compound & method & remark & result \\
\hline
Pnnm Ti2Se(100) on P42/mnm MnF2(100) & r2SCAN+rVV10 with HSE06 band edges & this method failed a lab check: a barrier's change between two metals on one substrate & n-type SBH 1.39 eV; p-type SBH 3.43 eV \\
F-43m SiGe(110) on P-3m1 SrMg2As2(0001) & r2SCAN+rVV10 & - & W_sep 0.92 J m⁻²; shortest film–substrate distance 2.46 angstrom; interface dipole barrier 1.51 eV \\
TaMoN/ZnS(001) & DFT-r2SCAN & - & interfacial energy per unit area (γ_int) -0.20 J m⁻² \\
MgF2(101) with a Be(0001) overlayer & r2SCAN+rVV10 with HSE06 band edges & - & n-type SBH 3.67 eV \\
tetragonal CuAlSe2(101)/tetragonal AgGaS2(101) junction & r2SCAN+rVV10 & - & W_sep 1.28 J m⁻²; shortest cross-interface distance d_min 2.26 angstrom; interface dipole potential step -0.19 eV \\
orthorhombic BaI2(001)/monoclinic Y2SiO5(20-1) junction & r2SCAN+rVV10 & - & W_sep 0.77 J m⁻²; shortest film–substrate distance 2.47 angstrom; interface dipole barrier -0.21 eV \\
cubic CsPbBr3(110)/orthorhombic AlInN2(100) [wurtzite (11-20)] heterointerface & r2SCAN+rVV10 with HSE06 band edges & - & valence band offset Ev(CsPbBr3) − Ev(AlInN2) 1.40 eV \\
Ag(001) on Ca-ended CaTiO3(010) (orthorhombic perovskite structure) & r2SCAN+rVV10 with HSE06 band edges & - & n-type SBH 1.26 eV \\
HfPd3/6H-SiC(0001) & r2SCAN with HSE06 band edges & this method failed its lab check & n-type SBH 1.18 eV; p-type SBH 1.73 eV \\
β-Ba2TiO4(10-1)/rock-salt NdN(100) heterointerface & r2SCAN+rVV10 with HSE06 band edges & 4f levels left out & valence band offset Ev(Ba2TiO4) − Ev(NdN) -2.85 eV; conduction band offset Ec(Ba2TiO4) − Ec(NdN) 2.42 eV \\
PtCoO2(01−12) with a Na(110) overlayer & r2SCAN+rVV10 & this method failed its lab check & W_sep 1.51 J m⁻²; effective work of adhesion min(W_sep, 2γ_metal) 0.53 J m⁻²; Young contact angle θY 0 degrees \\
rhombohedral Bi(01-12)/cubic Ag2O(110) junction & r2SCAN+rVV10 & - & shortest film–substrate distance 2.37 angstrom; interface dipole barrier -0.22 eV \\